Simulation summary

At the MACE-MPA-0 (machine-learned potential) level, Zn3InAlSe6 (space group R3) (+1.5% biaxial strain in the (0001) plane) shows an energy difference ΔE with respect to the unstrained lattice of 3.193 meV per atom and an average in-plane stress (tensile positive) of 1.288 GPa.
At the PBEsol level, VCrPt6 (space group P4/mmm) (remark: without LO-TO splitting) shows a top zone-centre optical mode of 218 1/cm.